Computed values

Hf2W2C3Si in P6_3/mmc, #194, Nb_W, Nb doping level: 25% / r2SCAN meta-GGA / cell parameter a: 3.177 Å / c lattice constant: 23.48 Å / average distance from the impurity site to the 6 nearest atoms: 2.253 Å / ΔV/V (per-atom volumes): 0.933 %
LN-type ZnTiO3, Ti-site vanadium, 1 of 8 replaced / r2SCAN meta-GGA / cell parameter a: 5.077 Å / c lattice constant: 13.72 Å / ΔV/V (per-atom volumes): -0.467 %
Sc2RuZn4 in P4/nmm, #129, Ga_Zn, 1 of 16 replaced / r2SCAN meta-GGA / cell parameter a: 6.725 Å / c lattice constant: 4.970 Å / average distance from the impurity site to the 11 nearest atoms: 2.801 Å / ΔV/V (per-atom volumes): 0.397 %
NbW3S7Se in Cm, #8 / r2SCAN+D3(BJ) / cell parameter a: 25.31 Å / unit cell dimension b: 3.227 Å / c lattice constant: 5.594 Å
KNaPH in P3m1, Rb substituting for K, 1 in 18 / r2SCAN meta-GGA / cell parameter a: 4.971 Å / c lattice constant: 4.332 Å / average distance from the impurity site to the 3 nearest atoms: 3.005 Å / ΔV/V (per-atom volumes): 0.455 %
KSb2Se4 in P-1 / DFT (PBEsol) / cell parameter a: 6.276 Å / unit cell dimension b: 7.057 Å / c lattice constant: 9.399 Å
Cd5HgO6 in C2/m, #12 / r2SCAN meta-GGA / cell parameter a: 5.806 Å / unit cell dimension b: 10.03 Å / c lattice constant: 5.803 Å / volumetric mass density: 8.965 g/cm3 / mean NN distance: 2.331 Å / β (conventional cell): 109.7 deg
MgZn3W4O16 in P2, S substituting for O (site 8 of 8), 1 in 32 / HSE06 hybrid DFT / cell parameter a: 6.777 Å / unit cell dimension b: 5.870 Å / c lattice constant: 6.896 Å / ⟨d_NN⟩ at the dopant site: 2.232 Å / ΔV/V (per-atom volumes): 3.713 %